DFT results

an optimally tuned hybrid (PBE-based, with a spin-orbit correction) predicts that ordered Hf0.5Zr0.5O2 (space group P-4m2) has a computed band gap indirectness (E_dir − Eg) from the optimally tuned hybrid of 0.08 eV. HSE06 predicts that Ti2FeO5 (space group Cmcm) has a maximum phonon frequency ω_max at Γ (HSE06, no NAC) of 778 1/cm, a HSE06 integrated intensity of the strongest infrared band of 2779 km/mol per formula unit, a volume-normalised total infrared band strength at the HSE06 level of 126.39 km/mol per Å³, a fraction of the total IR intensity in the strongest line (HSE06) of 24 % and a frequency ω of the mode with the highest IR intensity at the HSE06 level of 380 1/cm. r2SCANh gives VFeSbO6 (space group P42nm) a computed min. direct gap of 2.37 eV, a mass per unit volume of 5.70 g/cm³ and a decomposition energy ΔEd (compound minus competing phases) of 1 meV atom⁻¹. r2SCAN predicts that double perovskite OsInCa2O6 has a computed band gap of 1.2 eV.